Computed values

Calculations on AlCu (space group C2/m) (0.2 at.% excess Al, monoclinic angle β = 125°) with RPBE + dilute-defect thermodynamics (remark: the same calculation in r2SCAN missed its lab check on diffusion in compounds; a lower path may exist) yield an apparent c-axis diffusion activation energy at 300 °C, Al antisite–vacancy complex mechanism, formation plus migration of 1.16 eV and an apparent c-axis diffusion activation energy at 300 °C, Cu antisite–vacancy complex mechanism, formation plus migration of 3.18 eV.